Simulation summary

## (110) face of bcc molybdenum carrying 3.6 Cl atoms/nm² annealed from a random as-deposited configuration, sample-averaged (N = 2), 112 Å² surface area per cell
LAK + Boltzmann transport results
remark: the same calculation in r2SCAN missed its lab check
diffuse scattering fraction 1 - p (0 for specular scattering): 0.524
one surface's contribution to (ρ − ρ_0)d in a thick film, averaged over all current directions: 5.70 μΩ cm nm
dρ/d(1/t) per surface in the thick-film limit, J ∥ [001]: 6.39 μΩ cm nm
dρ/d(1/t) per surface in the thick-film limit, J ∥ [11̄0]: 5.01 μΩ cm nm

## AlEt3 adsorbed on Ir(111), with a quarter layer of O in fcc hollows (2×2), coverage 0.98 per nm², reacted: split into AlC4H10 (on Ir and O) and C2H5 (on O), 1 Al-C bond opened
rev-vdW-DF2 results
remark: not checked against measurements; counts from the monomer, though the vapour can be largely dimers; other products may be lower
reaction energy for chemisorption from the gas, with reaction at the surface (negative = exothermic): -3.77 eV

## hydroxylated monoclinic ZrO₂(1̄11) with 4.5 bridging OH nm⁻², reaction O-H* + Ru(dmpd)2 → O-Ru(dmpd)* + Hdmpd (Ru(dmpd)2 = bis(2,4-dimethylpentadienyl)ruthenium), 1.33 nm² supercell, gas pressure 10 Pa
transition-state theory on optB88-vdW//r²SCAN+rVV10 results
remark: r2SCAN+rVV10 missed its lab check on sticking probabilities; an upper limit
common logarithm of the net per-site reaction rate in s⁻¹ at 150 °C, competition from other reactions ignored: -3.1
common logarithm of the net per-site reaction rate in s⁻¹ at 250 °C, competition from other reactions ignored: -2.8
common logarithm of the net per-site reaction rate in s⁻¹ at 350 °C, competition from other reactions ignored: -2.6
common logarithm of the net per-site reaction rate in s⁻¹ at 450 °C, competition from other reactions ignored: -2.4

## amorphous SiO2 with 4.1 Si-CH3 per nm², Cl atom (bonded to Hf; Cl-Hf 2.40 Å; one of 2 alike) of intact adsorbed HfCl4, coverage 0.69 per nm²
HSE06 ΔSCF on r²SCAN+rVV10 geometries results
remark: its lab check passed, but had no case like this; one small patch, and a learned potential made the glass; at best metastable, as a reacted form is lower
Cl 2p3/2 BE (vs. E_vac of the adsorbate-free surface, one-point calibration to experiment): 203.20 eV

## amorphous hydrogenated silicon carbonitride (a-SiCN:H) containing 39 at.% hydrogen (Si₃₆N₂₂C₂₈H₅₄ model), reaction Si-C + HF → Si-F + H-C of one molecule with one Si-C bond, one typical bond, r = 1.89 Å, θ(Si–C–X) = 107°/110°/115°, nearest neighbors of attacked Si: 3 N and 1 C, of leaving C: 2 H and 2 Si
transition-state theory on r²SCAN+rVV10 results
remark: not checked against measurements; the glass is a bond-switching model; no tunnelling or back reaction
pre-exponential factor including the ZPE term at 900 °C (log10 of the value in s⁻¹): 13.1

## gaseous (benzene)(1,3-cyclohexadiene)ruthenium (Ru(C6H6)(chd)), Ru atom (bonded to 10 C), isolated-molecule calculation
r²SCAN on r²SCAN+rVV10 geometries results
Ru Bader charge (ground state): 0.61 e
Bader charge on Ru in the core-hole state, including the charge of the hole: 0.32 e

## elementary step C₂H₂_ad → 2 CH_ad on Ru(0001) with an O precoverage of 3.9 × 10¹⁴ atoms/cm², 1.02 nm² of surface per periodic cell
harmonic transition-state theory on rev-vdW-DF2 results
remark: this method missed its lab check on clean surfaces' barriers
200 °C forward rate constant, log10(k/s⁻¹): 3.6
300 °C forward rate constant, log10(k/s⁻¹): 5.2
400 °C forward rate constant, log10(k/s⁻¹): 6.3
log₁₀(k_−1/s⁻¹), reverse step, per site with θ = 1 for each reacting adsorbate, T = 300 °C: 5.4

## amorphous In-Ga-Zn oxide (In:Ga:Zn = 10:1:1), O atom (bonded to 4 In; 2.99 Å from the defect) at an O vacancy (charge +2; the missing O was bonded to 3 In and 1 Zn; nearest metals Zn at 2.3 Å, In at 2.3 Å, In at 2.4 Å, In at 2.7 Å and Zn at 3.1 Å)
HSE06 on r²SCAN geometries results
remark: such values missed their lab check; a learned potential made the glass
¹⁷O quadrupole coupling constant (C_Q): 3.07 MHz

## diamond cubic Si, substitutional oxygen, global-minimum configuration found for each charge state
r2SCAN results
lowest principal elastic dipole moment at charge 0 (positive sign: defect expands the lattice): -14.2 eV
P_2 (q = 0), elastic dipole tensor eigenvalue with P_1 ≤ P_2 ≤ P_3 (positive for expansion): -13.4 eV
highest principal component of the elastic dipole tensor, P_max (charge state 0, positive for expansion of the host): 3.6 eV

## Li/Hf co-substituted wurtzite AlN with cation-site fractions of 8.33% Li and 16.7% Hf, fully relaxed, single Al₃₆Hf₈Li₄N₄₈ SQS
LDA results
remark: not checked against measurements
lattice parameter a: 3.191 Å
c: 4.941 Å

## Hf-doped wurtzite Al₀.₇₅Sc₀.₂₅N with Hf on 12.5% of cation sites and charge-compensating vacancies on 4.17% of cation sites, fully relaxed, single Al₂₈Sc₁₂Hf₆N₄₈ SQS
r²SCAN+rVV10 results
V per cation: 23.22 Å³
c-to-a ratio: 1.451
average internal parameter u: 0.4185

## low-density a-InGaZnO₄ model with ρ = 5.53 g·cm⁻³, O atom (bonded to 3 In; 3.86 Å from the defect) at an O vacancy (charge +2; the missing O was bonded to 3 In; nearest metals In at 2.3 Å, In at 2.4 Å, In at 3.0 Å, Ga at 3.5 Å and In at 3.6 Å)
r2SCAN results
remark: not checked against measurements; a learned potential made the glass; includes a lasting rearrangement of the glass; without the cell's charged background, about 0.2 eV higher per unit of positive charge; with the core hole its sign may differ
initial-state O 1s core-level binding energy shift relative to the O average in the defect-free film: -0.85 eV
initial-state O 1s core-level shift (CLS) from the same atom's binding energy in the pristine structure: -0.17 eV

## Na + Tl system (two neutral atoms in free space), lowest electronic state found, relative to the separated-atom limit
scalar-relativistic MP2 results
remark: not checked against measurements
interatomic potential at 0.5 Å: 1361.7 eV

## aqueous oxidation of the Si-Si bond of SiH-Si across the dimer of a nine-atom cage cut from Si(100) and capped with H (a cluster model of silicon) by HO2⁻, 1 M etchant, +3 explicit H2O, multi-step oxidation
r²SCAN-D4/SMD//B3LYP-D4 results
remark: this method missed its lab check; the change with temperature is unreliable
log10 of the Eyring rate constant per bond (s⁻¹) at 80 °C and 1 M etchant: 6.9

## monolayer WSe₂ with an adsorbed Pd_2 cluster, most stable configuration found, no reaction with the surface
r²SCAN+rVV10 results
remark: this method missed its lab check
island binding energy per atom with respect to well-separated adatoms (> 0 if bound): 0.07 eV
E_detach (one atom to an isolated adatom): 0.14 eV
energy released per atom on forming the adsorbed cluster from free gas-phase atoms (positive if exothermic): 2.32 eV

## (111)-oriented CoSi₂ with a bare surface ending in the atomic planes Si, Co, Si, C atom (in C4H10AlO; bonded to 3 H and C; one of 2 alike) of reacted AlMe2(OiPr) (split into C4H10AlO (on Co and Si) and CH3 (on Si)), coverage 0.91 × 10¹⁴ cm⁻²
r²SCAN ΔSCF on r²SCAN+rVV10 geometries results
remark: not checked against measurements; other products may be lower
initial-state part of the C 1s shift (relative to C bonded to 3 H and C in gaseous AlMe2(OiPr), after adding the adsorbate-free surface's work function): 1.70 eV